Calculated properties

Crystal	Symmetry	Case	Theory	Remark	Result
α-Ga2O3	-	Ga-site La, neutral, La relaxed off-center	DFT (PBEsol)	-	on-site force constant of La (softest direction) 10.6 eV/Å²; on-site force constant of La (intermediate direction) 25.3 eV/Å²; on-site force constant of La (stiffest direction) 25.3 eV/Å²
2H-AlN	-	pair made of Al-site Mg and Al-site Sc, charge 0, spin 1/2, about Cs symmetry, nucleus: Al with 4 N at 1.87 to 1.90 Å, 1.9 Å from the atom with the most spin	PBEsol on HSE06 geometries	-	quadrupole coupling eQVzz/h of ²⁷Al 4.80 MHz; net spin on the atom (in its Voronoi cell) -0.002 electrons
HfS2	P-3m1	1T polytype	r²SCAN+rVV10	-	Bader charge of S (on the site beside 3 Hf) -1.09 e; Bader charge of Hf (on the site beside 6 S) 2.18 e
hydroxylated α-cristobalite SiO2(101) (single silanols, 4.9 OH/nm²)	-	band of the O-H stretch of weakly hydrogen-bonded OH bonded to Si (the higher in wavenumber of 2 such; 2 modes per cell) at the reacting site before the step Sn-O-H* + HfCl4 → Sn-O-HfCl3* + HCl (earlier: SnCl4 binds at O-H and loses Cl as HCl, then H2O replaces the grafted group's Cl with OH, releasing HCl (three times)), simulation cell of 1.6 nm²	DFT (PBEsol)	not checked against measurements	infrared intensity (per cell, field normal to the surface) 14 km/mol